Ga$_{2}$S$_{2}$Te (space group I4$_{1}$md, #109), point defect V$_{\mathrm{S}}^{0}$, simulation box of 30 atoms
functional: PBE
mean outward displacement of first-shell atoms from the defect site: 0.047 Å
maximum displacement of a host atom from its unrelaxed position: 1.023 Å